First-principles data

non-crystalline In–Ga–Zn oxide with [In]:[Ga]:[Zn] = 1:4:1, 12 In atoms, sample 2, generated by quenching, no defect introduced by r2SCAN meta-GGA (remark: not checked against measurements; a learned potential made the glass) -> standard deviation of per-atom In 1s binding-energy shifts in the initial-state approximation 0.32 eV, lowest In 1s binding energy relative to the mean over In atoms (initial state) -0.43 eV, highest In 1s binding energy shift from the atoms' average in the initial-state approximation 0.49 eV
amorphous InGaZnO4, 24 In atoms, defect-free, quenched sample 5 by r2SCAN meta-GGA (remark: not checked against measurements; a learned potential made the glass) -> standard deviation of per-atom In 1s binding-energy shifts in the initial-state approximation 0.21 eV, lowest In 1s binding energy relative to the mean over In atoms (initial state) -0.41 eV, highest In 1s binding energy shift from the atoms' average in the initial-state approximation 0.41 eV
non-crystalline In–Ga–Zn oxide with [In]:[Ga]:[Zn] = 4:1:1, 48 In atoms, sample 4, generated by quenching, no defect introduced by r2SCAN meta-GGA (remark: not checked against measurements; a learned potential made the glass) -> standard deviation of per-atom In 1s binding-energy shifts in the initial-state approximation 0.31 eV, lowest In 1s binding energy relative to the mean over In atoms (initial state) -0.80 eV, highest In 1s binding energy shift from the atoms' average in the initial-state approximation 0.63 eV
amorphous In-Ga-Zn oxide (In:Ga:Zn = 10:1:1), 60 In atoms, defect-free, quenched sample 2 by r2SCAN meta-GGA (remark: not checked against measurements; a learned potential made the glass) -> standard deviation of per-atom In 1s binding-energy shifts in the initial-state approximation 0.26 eV, lowest In 1s binding energy relative to the mean over In atoms (initial state) -0.73 eV, highest In 1s binding energy shift from the atoms' average in the initial-state approximation 0.63 eV